Simulation summary

Task: estimate the r2SCANh result for In8Al23BP32 [#111].
Answer: average volume per atom 21.3 A^3/atom

Task: estimate the DFT-r2SCAN result for ScV2O4 [#141].
Answer: magnetic moment per atom 0.00 μB/atom

Task: estimate the r2SCAN+rVV10 result for Sc3Hf2Sb3 [Pnma].
Answer: formation enthalpy -0.84 eV per atom

Task: estimate the DFT-HSE06 result for orthorhombic inverse perovskite Ca3SiO [#62].
Answer: formation enthalpy -1.50 eV per atom

Task: estimate the r2SCAN+U result for the (0001) face of SrNi4O8 [#166].
Answer: VBM depth below vacuum 2.63 eV

Task: estimate the DFT-r2SCAN result for Ba3Au3Zn2 [#63].
Answer: average volume per atom 29.6 A^3/atom

Task: estimate the the study of adsorption in HSE06 (starting from r2SCAN's structures) result for the (100) face of double perovskite Ba2InNbO6.
Answer: E_ads of CO (HSE06) -0.19 eV

Task: estimate the DFT-r2SCAN result for Ca2ZnAs2 [Cmc21].
Answer: formation enthalpy -1.16 eV per atom

Q: What does the study of a defect (r2SCAN+rVV10, along one configuration coordinate) give for Au_{Zn} in HgZn3Se4 [#31]?
A: The defect emission linewidth (FWHM) at T = 300 K is 0.23 eV and the defect electron-phonon coupling strength (Huang-Rhys S) is 8.3.

Task: estimate the DFT-r2SCAN result for ZrZnGe2 [P4/mmm].
Answer: magnetic moment per atom 0.00 μB/atom

Q: What does DFT-r2SCAN give for LaAuO2 [#166]?
A: The D_calc is 7.88 g/cm3, the energy above the convex hull of competing phases is 62 meV/atom and the E_coh is 5.63 eV per atom.

Q: What does DFT-r2SCAN give for the (110) surface of chalcopyrite GaAlAs2 [I-42d]?
A: The VBM depth below vacuum is 5.40 eV.

Task: estimate the DFT-r2SCAN result for Ruddlesden-Popper Sr3Mo2O7 [I4/mmm].
Answer: bulk elastic modulus 159 GPa

Q: What does DFT-r2SCAN give for HfCoAl2 [#63]?
A: The bulk elastic modulus is 148 GPa.

Q: What does DFT-r2SCAN give for C_{i} in Sm2TmSi2 [#127] (remark: 4f moments left out)?
A: The C–host binding energy for a single guest atom is 0.71 eV, the volume change on inserting one C atom is 7.2 Å³ and the C-induced change in net cell magnetic moment (one atom added) is -0.74 μ_B.

Task: estimate the DFT-r2SCAN result for La3Ti2N6 [#139].
Answer: magnetic moment per atom 0.00 μB/atom

Task: estimate the DFT-r2SCAN result for Tc2FeSi [#225].
Answer: average formation energy E_f for a vacancy set 1.83 eV

Q: What does DFT-r2SCAN give for the (211) face of Cu2MgSnSe4 [#82]?
A: The surface formation energy is 0.48 J m⁻².

Q: What does DFT-r2SCAN give for CaMgS2 [R-3m]?
A: The bulk elastic modulus is 70 GPa.

Q: What does r2SCAN+rVV10 give for the (110) surface of Sc2SbS [Pnma]?
A: The work function φ is 3.03 eV.

Q: What does DFT-r2SCAN give for GdInO3 [#73]?
A: The largest site-resolved magnetic moment is 6.85 μ_B, the saturation magnetization is 0.00 T and the energy of the lowest non-ferromagnetic order relative to the ferromagnetic state is -2 meV per magnetic atom.

Q: What does DFT-r2SCAN give for LiY3Al2 [#164]?
A: The average volume per atom is 24.3 A^3/atom.

Q: What does r2SCAN+rVV10 give for the (011) surface of ThMoSn2 [Pnma]?
A: The work function φ is 3.51 eV.

Q: What does DFT-r2SCAN give for the (10-1) face of CaTi4N6 [#12]?
A: The surface formation energy is 0.44 J m⁻².

Task: estimate the DFT-r2SCAN result for a dilute Si solute in Co3Ga [P63/mmc].
Answer: Si solution enthalpy -0.94 eV, silicon solution energy E_sol at saturation 0.02 eV and Si solute misfit volume ΔV -2.1 Å³

Q: What does r2SCAN+rVV10 give for CsSmS2 [#166]?
A: The shear modulus is 27 GPa and the Young modulus is 68 GPa.

Q: What does DFT-r2SCAN give for Pt7Sn8WS8 [#1]?
A: The average volume per atom is 19.7 A^3/atom.

Q: What does DFT-r2SCAN give for Er2Co2Sn [Immm] (remark: 4f moments left out)?
A: The magnetic moment per atom is 0.29 μB/atom.

Q: What does r2SCAN+rVV10 give for orthorhombic Bi2Se3?
A: The magnetic moment per atom is 0.00 μB/atom.

Q: What does r2SCAN+rVV10 give for LaAuTe2 [Pbcm]?
A: The shear modulus is 21 GPa and the Young modulus is 54 GPa.

Task: estimate the DFT-r2SCAN result for the (12-31) face of Sc2Co12P7 [#174] (remark: on the CoP2 side of (12−31), N next to Sc, H to Co).
Answer: r2SCAN E_act for NH3_ads dissociation 0.71 eV and transition-state (TS) energy for NH3 splitting at the r2SCAN level -0.466 eV

Q: What does DFT-r2SCAN give for the (211) face of Co5Pt4 [#139]?
A: The work function φ is 4.80 eV.